First-principles data

Within r2SCAN+rVV10 shifted to the HSE06 gap, C6H3KN2O4 (Cc, #9) is found to have a n_∞ of 1.70, an ε_∞ of 2.88, a real refractive index (589 nm) of 1.73, a long-wavelength Δn of 0.361, an optical birefringence at 589 nm of 0.395 and an Abbe number of 30.
VSnCaF6 (P-31c, #163) was studied in r2SCAN+U shifted to the HSE06 gap, where its n_∞ equals 1.64, its ε_∞ equals 2.68, its real refractive index (589 nm) equals 1.67, its long-wavelength Δn equals 0.016, its optical birefringence at 589 nm equals 0.016 and its Abbe number equals 24.
PaIBr6 (C2/m) was studied in r2SCAN+rVV10 shifted to the HSE06 gap, where its n_∞ equals 2.05, its ε_∞ equals 4.19, its real refractive index (589 nm) equals 2.20, its long-wavelength Δn equals 0.538, its optical birefringence at 589 nm equals 0.703 and its optical absorption edge at 1 μm⁻¹ (direct transitions only) equals 2.74 eV.
silicon(IV) selenide (P21/c, #14) was studied in r2SCAN+rVV10 shifted to the HSE06 gap, where its n_∞ equals 2.33, its ε_∞ equals 5.43, its real refractive index (589 nm) equals 2.45, its long-wavelength Δn equals 0.129, its optical birefringence at 589 nm equals 0.166 and its Abbe number equals 15.